{"compound": "decomposition of surface-bound CH3CH(CH3)OH to surface-bound CH3CH(CH3)O and H on Ru(0001) with 4.9 coadsorbed C2H5 per nm²", "system": "slab area 1.02 × 10⁻¹⁴ cm² per cell", "method": "rev-vdW-DF2", "remark": "the layer has a lower arrangement that the search missed; the search may have missed a lower arrangement of the layer", "stretched O-H bond length in the TS geometry (bond breaking) [Å]": 1.38, "ν‡ (magnitude of the imaginary frequency, fixed slab) [cm^-1]": 1130, "q_Bader(ads) at the TS [e]": -0.35, "ZPE correction to the forward barrier [eV]": -0.22}